GaAlP2 in P-4m2 was studied in DFT-r2SCAN, where its crystallographic density Dx equals 3.23 g/cm³, its ΔE vs. competing phases equals 4 meV atom⁻¹ and its cohesive energy equals 3.94 eV atom⁻¹. Within DFT-HSE06, monoclinic CaGa2O4 is found to have a calculated minimum direct band gap of 4.87 eV, a calculated band gap including spin-orbit coupling of 4.87 eV, a crystallographic density Dx of 4.32 g/cm³ and a ΔE vs. competing phases of 3 meV atom⁻¹. The (112) surface of Ag16Mg7HgGe8O32 in I-4 was studied in DFT-r2SCAN, where its specific surface energy equals 0.85 J/m². Within derived from HSE06, and from the study of self-trapping (r²SCAN, with the carrier's self-interaction removed), with any spin-orbit correction, RbKCO3 in C2/c, monoclinic is found to have a calculated separation of the self-trapped hole level from the CBM (any SOC correction included in the gap) of 3.60 eV. The (21-30) surface of Cu2AgSn in P63/mmc was studied in DFT-r2SCAN, where its specific surface energy equals 0.96 J/m². the Ca3Al2O6(10-11) surface in R-3, rhombohedral was studied in DFT-r2SCAN (remark: perhaps lowered by a distortion), where its specific surface energy equals 1.19 J/m². Within DFT-r2SCAN, a helium interstitial defect (He_i) in NiCuAl in Cmcm, orthorhombic is found to have an Eb of one added He atom of -4.29 eV, a ΔV_rel(He_i) of 10.8 Å³ and a M_tot(host cell + one He atom) − M_tot(host cell) of 0.00 Bohr magnetons. D022 TiAl3 was studied in DFT-r2SCAN, where its root-mean-square Fermi speed ⟨v_F²⟩^(1/2) equals 5.46 10⁵ m/s, its ωp,a equals 4.54 eV, its plasma frequency along the b axis equals 4.54 eV and its c-axis plasma frequency equals 4.14 eV. Within DFT-r2SCAN, LaPdZn11 in C2/m is found to have a magnetization M of 0.00 Bohr magnetons per atom. the Ta4MoFe(001) surface in P4/mmm, tetragonal was studied in DFT-r2SCAN, where its WF equals 4.27 eV. Within DFT-r2SCAN, the (110) surface of Zn4Se3S in I-42m is found to have a specific surface energy of 0.45 J/m². MgAs2 in I4122 was studied in G₀W₀@r²SCAN, where its calculated G0W0 band gap equals 1.72 eV.